Calculated properties

r²SCAN run on Ba2Zn, (110) surface slab, about 12 Å thick, with Sr for the outermost Ba finished: vacuum work function = 2.7 eV
N12-SX run on Au3InSb2(100) surface (I4/mmm, #139), 7.9 Å film finished: vacuum work function = 4.5 eV
r²SCAN run on SrRuGa, (101) surface slab, about 8 Å thick (on the ordered crystal's own axes), with Sn for the outermost Ga finished: vacuum work function = 4.0 eV
optB88-vdW run on SrRh2Sn2 (P4/nmm), (100) surface, 9.0 Å film finished: vacuum work function = 3.9 eV